[PBEsol] Si(100)-(2×1), with one OH and one H on each dimer, and every OH on the same side of the row, band of the antisymmetric C-H stretch of CH2 bonded to C and N (mixed with the antisymmetric C-H stretch of CH3 bonded to N; the higher in wavenumber of 2 such; one mode per cell) at the reacting site after the step O-H* + Hf(NEtMe)4 → O-Hf(NEtMe)3* + HNEtMe, 1.2 nm² cell (remark: not checked against measurements; the product may have lower forms): IR intensity per cell with the field normal to the surface = 0.0 km/mol
[r2SCAN+rVV10] SiO₂(101) (α-cristobalite, 4.9 single silanols/nm²), band of the C-H stretch of CH bonded to two C and Ru (5 modes per cell) at the reacting site after the step O-H* + RuCp2 → O-Ru(C5H5)* + CpH, 1.6 nm² supercell (remark: not checked against measurements; the product may have lower forms): IR intensity per cell with the field normal to the surface = 2.8 km/mol